1. AlCuSTe (Cc): PBEsol softest optical mode frequency at q = 0 (negative if unstable) 68.93 cm^-1, mean high-frequency relative permittivity 8.844, static refractive index n(0) averaged over directions 2.974
2. TaNb3CN3 (P3m1): PBEsol (remark: without LO-TO splitting) maximum zone-center phonon frequency (no LO-TO splitting) 690 cm^-1
3. YO (P63/mmc): r2SCAN c-axis resistivity–mean free path product 6.949 10⁻¹⁶ Ω m²
4. AgYSi (P-6m2): PBEsol crystal density 6.351 g cm⁻³, mean nearest-neighbour distance 2.707 Å, lattice constant a 4.359 Å, unit-cell parameter c 3.572 Å, average Ag-site bond length (3 nearest neighbors) 2.517 Å